First-principles data

formula & symmetry & case & method & remark & result \\
\hline
Sc3InAlN5 & R3m & - & GGA-PBEsol & without LO-TO splitting & highest-frequency Γ mode without LO–TO splitting 680 cm⁻¹ \\
SrPdAg$_{4}$ & P$\bar{6}$m2 & - & r²SCAN & without LO-TO splitting & highest-frequency Γ mode without LO–TO splitting 203 cm⁻¹ \\
GeSn6C & P3m1 & +1.2% biaxial strain in the (0001) plane & PET-MAD-S 1.6 (machine-learned potential) & without LO-TO splitting & highest-frequency Γ mode without LO–TO splitting 540 cm⁻¹ \\
Zr4PtAg & P4/mmm & - & MACE-MPA-0 (machine-learned potential) & - & average volume per atom 20.6 Å³ per atom \\
SrCuZnGa & R3m & - & GGA-PBEsol & doubtful & Drude plasma energy ħω_p along the c axis 3.412 eV; ρλ figure of merit for c-axis transport 24.02 10⁻¹⁶ Ω m² \\
AlVO$_{4}$ & Cmcm & - & GGA-PBEsol & - & theoretical E$_{g}$^dir 3.167 eV \\
ordered In$_{0.5}$Ga$_{0.5}$N & Cm & - & MACE-MPA-0 (machine-learned potential) & - & ΔE$_{f}$ -0.21 eV atom⁻¹ \\
ordered AlP$_{0.2}$As$_{0.8}$ & R3m & fixed Ga$_{5}$PAs$_{4}$ cell & HISS & - & theoretical E$_{g}$^dir 3.351 eV \\
CsRb$_{3}$Tl$_{2}$In$_{2}$Te$_{4}$ & Pm & - & r²SCAN & - & conduction-band effective mass 0.48 m0 \\
HfGe & Pnma & - & GGA-PBEsol & without LO-TO splitting & highest-frequency Γ mode without LO–TO splitting 248 cm⁻¹ \\
Cs2NaAsCl6 & Fm-3m, cubic & - & GGA-PBEsol & - & average volume per atom 28.3 Å³ per atom \\
Heusler TiPd$_{2}$In & - & - & PET-OMat-S (machine-learned potential) & - & ΔE$_{f}$ -0.57 eV atom⁻¹ \\